Relaxed structures from a DFT study of SiC (F-43m); under a constant hydrostatic pressure of 8 GPa, in tension along [100]

They can include metastable forms, forms that only their symmetry keeps from distorting, and reference structures, such as a clean host or a free molecule. Many lattices were held, and may come from another functional.

The crystal (SiC), relaxed in r2SCAN with the lattice free, under a hydrostatic pressure of 8 GPa:
{"group": "F-43m", "cell": {"a": 4.307}, "sites": [["C", "4c", 0.25, 0.25, 0.25], ["Si", "4a", 0, 0, 0]]}

The crystal (SiC), relaxed in r2SCAN with its tensile strain held at 1% and its other strains free, under a hydrostatic pressure of 8 GPa:
{"group": "I-4m2", "cell": {"a": 3.038, "c": 4.35}, "sites": [["C", "2d", 0, 0.5, 0.75], ["Si", "2a", 0, 0, 0]]}

The crystal (SiC), relaxed in r2SCAN with its tensile strain held at 2.5% and its other strains free, under a hydrostatic pressure of 8 GPa:
{"group": "I-4m2", "cell": {"a": 3.026, "c": 4.415}, "sites": [["C", "2d", 0, 0.5, 0.75], ["Si", "2a", 0, 0, 0]]}

The crystal (SiC), relaxed in r2SCAN with its tensile strain held at 5% and its other strains free, under a hydrostatic pressure of 8 GPa:
{"group": "I-4m2", "cell": {"a": 3.01, "c": 4.523}, "sites": [["C", "2d", 0, 0.5, 0.75], ["Si", "2a", 0, 0, 0]]}

The crystal (SiC), relaxed in r2SCAN with its tensile strain held at 7.5% and its other strains free, under a hydrostatic pressure of 8 GPa:
{"group": "I-4m2", "cell": {"a": 2.996, "c": 4.63}, "sites": [["C", "2d", 0, 0.5, 0.75], ["Si", "2a", 0, 0, 0]]}

The crystal (SiC), relaxed in r2SCAN with its tensile strain held at 10% and its other strains free, under a hydrostatic pressure of 8 GPa:
{"group": "I-4m2", "cell": {"a": 2.984, "c": 4.738}, "sites": [["C", "2d", 0, 0.5, 0.75], ["Si", "2a", 0, 0, 0]]}

The crystal (SiC), relaxed in r2SCAN with its tensile strain held at 12.5% and its other strains free, under a hydrostatic pressure of 8 GPa:
{"group": "I-4m2", "cell": {"a": 2.975, "c": 4.846}, "sites": [["C", "2d", 0, 0.5, 0.75], ["Si", "2a", 0, 0, 0]]}

The crystal (SiC), relaxed in r2SCAN with its tensile strain held at 15% and its other strains free, under a hydrostatic pressure of 8 GPa:
{"group": "I-4m2", "cell": {"a": 2.968, "c": 4.953}, "sites": [["C", "2d", 0, 0.5, 0.75], ["Si", "2a", 0, 0, 0]]}

The crystal (SiC), relaxed in r2SCAN with its tensile strain held at 17.5% and its other strains free, under a hydrostatic pressure of 8 GPa:
{"group": "I-4m2", "cell": {"a": 2.963, "c": 5.061}, "sites": [["C", "2d", 0, 0.5, 0.75], ["Si", "2a", 0, 0, 0]]}

The crystal (SiC), relaxed in r2SCAN with its tensile strain held at 20% and its other strains free, under a hydrostatic pressure of 8 GPa:
{"group": "I-4m2", "cell": {"a": 2.96, "c": 5.169}, "sites": [["C", "2d", 0, 0.5, 0.75], ["Si", "2a", 0, 0, 0]]}

The crystal (SiC), relaxed in r2SCAN with its tensile strain held at 22.5% and its other strains free, under a hydrostatic pressure of 8 GPa:
{"group": "I-4m2", "cell": {"a": 2.957, "c": 5.276}, "sites": [["C", "2d", 0, 0.5, 0.75], ["Si", "2a", 0, 0, 0]]}

The crystal (SiC), relaxed in r2SCAN with its tensile strain held at 25% and its other strains free, under a hydrostatic pressure of 8 GPa:
{"group": "I-4m2", "cell": {"a": 2.958, "c": 5.384}, "sites": [["C", "2d", 0, 0.5, 0.75], ["Si", "2a", 0, 0, 0]]}

The crystal (SiC), relaxed in r2SCAN with its tensile strain held at 27.5% and its other strains free, under a hydrostatic pressure of 8 GPa:
{"group": "I-4m2", "cell": {"a": 2.961, "c": 5.492}, "sites": [["C", "2d", 0, 0.5, 0.75], ["Si", "2a", 0, 0, 0]]}

The crystal (SiC), relaxed in r2SCAN with its tensile strain held at 30% and its other strains free, under a hydrostatic pressure of 8 GPa:
{"group": "I-4m2", "cell": {"a": 2.965, "c": 5.599}, "sites": [["C", "2d", 0, 0.5, 0.75], ["Si", "2a", 0, 0, 0]]}

The crystal (SiC), relaxed in r2SCAN with its tensile strain held at 32.5% and its other strains free, under a hydrostatic pressure of 8 GPa:
{"group": "I-4m2", "cell": {"a": 2.971, "c": 5.707}, "sites": [["C", "2d", 0, 0.5, 0.75], ["Si", "2a", 0, 0, 0]]}

The crystal (SiC), relaxed in r2SCAN with its tensile strain held at 37.5% and its other strains free, under a hydrostatic pressure of 8 GPa:
{"group": "I-4m2", "cell": {"a": 2.957, "c": 5.922}, "sites": [["C", "2d", 0, 0.5, 0.75], ["Si", "2a", 0, 0, 0]]}

The crystal (SiC), relaxed in r2SCAN with its tensile strain held at 40% and its other strains free, under a hydrostatic pressure of 8 GPa:
{"group": "I-4m2", "cell": {"a": 2.936, "c": 6.03}, "sites": [["C", "2d", 0, 0.5, 0.75], ["Si", "2a", 0, 0, 0]]}

The crystal (SiC), relaxed in r2SCAN with its tensile strain held at 35% and its other strains free, under a hydrostatic pressure of 8 GPa:
{"group": "I-4m2", "cell": {"a": 2.965, "c": 5.815}, "sites": [["C", "2d", 0, 0.5, 0.75], ["Si", "2a", 0, 0, 0]]}

The crystal (SiC), relaxed in PBEsol with the lattice free, under a hydrostatic pressure of 8 GPa:
{"group": "F-43m", "cell": {"a": 4.31}, "sites": [["C", "4c", 0.25, 0.25, 0.25], ["Si", "4a", 0, 0, 0]]}

The crystal (SiC), relaxed in PBEsol with its tensile strain held at 1% and its other strains free, under a hydrostatic pressure of 8 GPa:
{"group": "I-4m2", "cell": {"a": 3.039, "c": 4.353}, "sites": [["C", "2d", 0, 0.5, 0.75], ["Si", "2a", 0, 0, 0]]}

The crystal (SiC), relaxed in PBEsol with its tensile strain held at 2.5% and its other strains free, under a hydrostatic pressure of 8 GPa:
{"group": "I-4m2", "cell": {"a": 3.027, "c": 4.418}, "sites": [["C", "2d", 0, 0.5, 0.75], ["Si", "2a", 0, 0, 0]]}

The crystal (SiC), relaxed in PBEsol with its tensile strain held at 5% and its other strains free, under a hydrostatic pressure of 8 GPa:
{"group": "I-4m2", "cell": {"a": 3.009, "c": 4.526}, "sites": [["C", "2d", 0, 0.5, 0.75], ["Si", "2a", 0, 0, 0]]}

The crystal (SiC), relaxed in PBEsol with its tensile strain held at 7.5% and its other strains free, under a hydrostatic pressure of 8 GPa:
{"group": "I-4m2", "cell": {"a": 2.994, "c": 4.634}, "sites": [["C", "2d", 0, 0.5, 0.75], ["Si", "2a", 0, 0, 0]]}

The crystal (SiC), relaxed in PBEsol with its tensile strain held at 10% and its other strains free, under a hydrostatic pressure of 8 GPa:
{"group": "I-4m2", "cell": {"a": 2.981, "c": 4.741}, "sites": [["C", "2d", 0, 0.5, 0.75], ["Si", "2a", 0, 0, 0]]}

The crystal (SiC), relaxed in PBEsol with its tensile strain held at 12.5% and its other strains free, under a hydrostatic pressure of 8 GPa:
{"group": "I-4m2", "cell": {"a": 2.97, "c": 4.849}, "sites": [["C", "2d", 0, 0.5, 0.75], ["Si", "2a", 0, 0, 0]]}

The crystal (SiC), relaxed in PBEsol with its tensile strain held at 15% and its other strains free, under a hydrostatic pressure of 8 GPa:
{"group": "I-4m2", "cell": {"a": 2.961, "c": 4.957}, "sites": [["C", "2d", 0, 0.5, 0.75], ["Si", "2a", 0, 0, 0]]}

The crystal (SiC), relaxed in PBEsol with its tensile strain held at 17.5% and its other strains free, under a hydrostatic pressure of 8 GPa:
{"group": "I-4m2", "cell": {"a": 2.955, "c": 5.065}, "sites": [["C", "2d", 0, 0.5, 0.75], ["Si", "2a", 0, 0, 0]]}

The crystal (SiC), relaxed in PBEsol with its tensile strain held at 20% and its other strains free, under a hydrostatic pressure of 8 GPa:
{"group": "I-4m2", "cell": {"a": 2.951, "c": 5.172}, "sites": [["C", "2d", 0, 0.5, 0.75], ["Si", "2a", 0, 0, 0]]}

The crystal (SiC), relaxed in PBEsol with its tensile strain held at 22.5% and its other strains free, under a hydrostatic pressure of 8 GPa:
{"group": "I-4m2", "cell": {"a": 2.948, "c": 5.28}, "sites": [["C", "2d", 0, 0.5, 0.75], ["Si", "2a", 0, 0, 0]]}

The crystal (SiC), relaxed in PBEsol with its tensile strain held at 25% and its other strains free, under a hydrostatic pressure of 8 GPa:
{"group": "I-4m2", "cell": {"a": 2.945, "c": 5.388}, "sites": [["C", "2d", 0, 0.5, 0.75], ["Si", "2a", 0, 0, 0]]}

The crystal (SiC), relaxed in PBEsol with its tensile strain held at 27.5% and its other strains free, under a hydrostatic pressure of 8 GPa:
{"group": "I-4m2", "cell": {"a": 2.945, "c": 5.496}, "sites": [["C", "2d", 0, 0.5, 0.75], ["Si", "2a", 0, 0, 0]]}

The crystal (SiC), relaxed in PBEsol with its tensile strain held at 30% and its other strains free, under a hydrostatic pressure of 8 GPa:
{"group": "I-4m2", "cell": {"a": 2.946, "c": 5.604}, "sites": [["C", "2d", 0, 0.5, 0.75], ["Si", "2a", 0, 0, 0]]}

The crystal (SiC), relaxed in PBEsol with its tensile strain held at 35% and its other strains free, under a hydrostatic pressure of 8 GPa:
{"group": "I-4m2", "cell": {"a": 2.922, "c": 5.819}, "sites": [["C", "2d", 0, 0.5, 0.75], ["Si", "2a", 0, 0, 0]]}

The crystal (SiC), relaxed in PBEsol with its tensile strain held at 37.5% and its other strains free, under a hydrostatic pressure of 8 GPa:
{"group": "I-4m2", "cell": {"a": 2.897, "c": 5.927}, "sites": [["C", "2d", 0, 0.5, 0.75], ["Si", "2a", 0, 0, 0]]}

The crystal (SiC), relaxed in PBEsol with its tensile strain held at 32.5% and its other strains free, under a hydrostatic pressure of 8 GPa:
{"group": "I-4m2", "cell": {"a": 2.938, "c": 5.711}, "sites": [["C", "2d", 0, 0.5, 0.75], ["Si", "2a", 0, 0, 0]]}

The crystal (SiC), relaxed in RPBE with the lattice free, under a hydrostatic pressure of 8 GPa:
{"group": "F-43m", "cell": {"a": 4.346}, "sites": [["C", "4d", 0.25, 0.25, 0.75], ["Si", "4a", 0, 0, 0]]}

The crystal (SiC), relaxed in RPBE with its tensile strain held at 1% and its other strains free, under a hydrostatic pressure of 8 GPa:
{"group": "I-4m2", "cell": {"a": 3.065, "c": 4.389}, "sites": [["C", "2d", 0, 0.5, 0.75], ["Si", "2a", 0, 0, 0]]}

The crystal (SiC), relaxed in RPBE with its tensile strain held at 2.5% and its other strains free, under a hydrostatic pressure of 8 GPa:
{"group": "I-4m2", "cell": {"a": 3.053, "c": 4.454}, "sites": [["C", "2d", 0, 0.5, 0.75], ["Si", "2a", 0, 0, 0]]}

The crystal (SiC), relaxed in RPBE with its tensile strain held at 5% and its other strains free, under a hydrostatic pressure of 8 GPa:
{"group": "I-4m2", "cell": {"a": 3.036, "c": 4.563}, "sites": [["C", "2d", 0, 0.5, 0.75], ["Si", "2a", 0, 0, 0]]}

The crystal (SiC), relaxed in RPBE with its tensile strain held at 7.5% and its other strains free, under a hydrostatic pressure of 8 GPa:
{"group": "I-4m2", "cell": {"a": 3.022, "c": 4.672}, "sites": [["C", "2d", 0, 0.5, 0.75], ["Si", "2a", 0, 0, 0]]}

The crystal (SiC), relaxed in RPBE with its tensile strain held at 10% and its other strains free, under a hydrostatic pressure of 8 GPa:
{"group": "I-4m2", "cell": {"a": 3.01, "c": 4.78}, "sites": [["C", "2d", 0, 0.5, 0.75], ["Si", "2a", 0, 0, 0]]}

The crystal (SiC), relaxed in RPBE with its tensile strain held at 12.5% and its other strains free, under a hydrostatic pressure of 8 GPa:
{"group": "I-4m2", "cell": {"a": 3.0, "c": 4.889}, "sites": [["C", "2d", 0, 0.5, 0.75], ["Si", "2a", 0, 0, 0]]}

The crystal (SiC), relaxed in RPBE with its tensile strain held at 15% and its other strains free, under a hydrostatic pressure of 8 GPa:
{"group": "I-4m2", "cell": {"a": 2.993, "c": 4.998}, "sites": [["C", "2d", 0, 0.5, 0.75], ["Si", "2a", 0, 0, 0]]}

The crystal (SiC), relaxed in RPBE with its tensile strain held at 17.5% and its other strains free, under a hydrostatic pressure of 8 GPa:
{"group": "I-4m2", "cell": {"a": 2.988, "c": 5.106}, "sites": [["C", "2d", 0, 0.5, 0.75], ["Si", "2a", 0, 0, 0]]}

The crystal (SiC), relaxed in RPBE with its tensile strain held at 20% and its other strains free, under a hydrostatic pressure of 8 GPa:
{"group": "I-4m2", "cell": {"a": 2.984, "c": 5.215}, "sites": [["C", "2d", 0, 0.5, 0.75], ["Si", "2a", 0, 0, 0]]}

The crystal (SiC), relaxed in RPBE with its tensile strain held at 22.5% and its other strains free, under a hydrostatic pressure of 8 GPa:
{"group": "I-4m2", "cell": {"a": 2.981, "c": 5.324}, "sites": [["C", "2d", 0, 0.5, 0.75], ["Si", "2a", 0, 0, 0]]}

The crystal (SiC), relaxed in RPBE with its tensile strain held at 25% and its other strains free, under a hydrostatic pressure of 8 GPa:
{"group": "I-4m2", "cell": {"a": 2.982, "c": 5.432}, "sites": [["C", "2d", 0, 0.5, 0.75], ["Si", "2a", 0, 0, 0]]}

The crystal (SiC), relaxed in RPBE with its tensile strain held at 27.5% and its other strains free, under a hydrostatic pressure of 8 GPa:
{"group": "I-4m2", "cell": {"a": 2.984, "c": 5.541}, "sites": [["C", "2d", 0, 0.5, 0.75], ["Si", "2a", 0, 0, 0]]}

The crystal (SiC), relaxed in RPBE with its tensile strain held at 30% and its other strains free, under a hydrostatic pressure of 8 GPa:
{"group": "I-4m2", "cell": {"a": 2.987, "c": 5.65}, "sites": [["C", "2d", 0, 0.5, 0.75], ["Si", "2a", 0, 0, 0]]}

The crystal (SiC), relaxed in RPBE with its tensile strain held at 35% and its other strains free, under a hydrostatic pressure of 8 GPa:
{"group": "I-4m2", "cell": {"a": 2.977, "c": 5.867}, "sites": [["C", "2d", 0, 0.5, 0.75], ["Si", "2a", 0, 0, 0]]}

The crystal (SiC), relaxed in RPBE with its tensile strain held at 37.5% and its other strains free, under a hydrostatic pressure of 8 GPa:
{"group": "I-4m2", "cell": {"a": 2.955, "c": 5.976}, "sites": [["C", "2d", 0, 0.5, 0.75], ["Si", "2a", 0, 0, 0]]}

The crystal (SiC), relaxed in RPBE with its tensile strain held at 32.5% and its other strains free, under a hydrostatic pressure of 8 GPa:
{"group": "I-4m2", "cell": {"a": 2.984, "c": 5.758}, "sites": [["C", "2d", 0, 0.5, 0.75], ["Si", "2a", 0, 0, 0]]}
